Calculated properties

Task: estimate the r2SCAN result for an In atom (neighbours O at 2.10, 2.15, 2.23, 2.32 and 2.50 Å; H at 1.77 Å; nearest metal Zn at 2.78 Å; 1.77 Å from the defect) at an O vacancy holding one H (charge -1; as H on metal; the missing O was bonded to 2 In and 1 Ga; nearest metals Ga at 1.7 Å, In at 1.8 Å, In at 2.2 Å, Ga at 3.3 Å and Zn at 3.5 Å) in amorphous InGaZnO4 (cooled at 3 K/ps) (remark: not checked against measurements; a learned potential made the glass; it may ionize in a larger cell; metals trap two of the electrons, and in HSE06 such forms are almost never as stable as charge +1; without the cell's charged background, about 0.2 eV higher per unit of positive charge; with the core hole its sign may differ).
Answer: initial-state In 1s binding-energy shift (relative to its element's mean in the defect-free film) 0.00 eV and initial-state In 1s binding-energy shift (relative to the same atom without the defect) 0.01 eV